formula; symmetry; system; method; remark; result
Fe2Se3O9; P6_3/m, hexagonal; neutral missing Fe atom (v_{Fe}), 28-atom simulation cell, with respect to the elemental phases; DFT (PBEsol); not the ground state; E_form 4.15 eV
(001) sodium thioantimonate surface; I-43m, cubic; thickness t = 7.1 Å; SevenNet-l3i5+D3(BJ) (machine-learned potential); -; surface energy 0.40 J/m²